{"compound": "YPt2Zn", "space_group": "#123", "system": "neutral Y-site vacancy (VY), 32-atom simulation cell, with respect to the elemental phases", "method": "r2SCAN", "remark": "doubtful: it includes the strain energy of another functional's geometry", "formation enthalpy [eV]": 3.75}
{"compound": "ordered SnS1.75Te0.25", "space_group": "#6", "system": "neutral Sn-site vacancy (VSn) (site 4 of 4), 24-atom simulation cell, with respect to the elemental phases", "method": "OFR2", "remark": "doubtful: it includes the strain energy of another functional's geometry", "formation enthalpy [eV]": 3.41}
{"compound": "Pt3TeS4Se", "system": "neutral antisite Se on the S sublattice (SeS) (site 2 of 2) in a sheet, 36-atom simulation cell, with respect to the elemental phases", "method": "rev-vdW-DF2", "remark": "doubtful: it includes the strain energy of another functional's geometry", "formation enthalpy [eV]": 0.40}
{"compound": "Ge5Si2", "space_group": "#74", "system": "neutral Ge-site vacancy (VGe) (site 1 of 3), silicon-rich, 28 atoms/cell", "method": "r2SCAN+SOC", "remark": "doubtful: a label or description may not fit the structure that was computed", "formation enthalpy [eV]": 2.81}
{"compound": "Hf2TiInN", "space_group": "P4/mmm", "system": "neutral O interstitial, 30-atom cell, from the pure elements", "method": "AM05", "remark": "doubtful: it includes the strain energy of another functional's geometry", "formation enthalpy [eV]": -3.72}
{"compound": "Ge8SSe6Te", "space_group": "P1", "system": "neutral Se vacancy (site 1 of 6), 32-atom cell, from the pure elements", "method": "HSE06", "remark": "doubtful: it includes the strain energy of another functional's geometry", "formation enthalpy [eV]": 1.73}
{"compound": "SnGe6S3Te4", "space_group": "#8", "system": "neutral S-site vacancy (VS) (next to 3 Ge), 28-atom simulation cell, with respect to the elemental phases", "method": "HSE06", "remark": "doubtful: it includes the strain energy of another functional's geometry", "formation enthalpy [eV]": 1.46}
{"compound": "Hf8C2N3", "space_group": "#12", "system": "neutral C-site vacancy (VC), 26-atom simulation cell, with respect to the elemental phases", "method": "SevenNet-l3i5 (machine-learned potential)", "formation enthalpy [eV]": 1.82}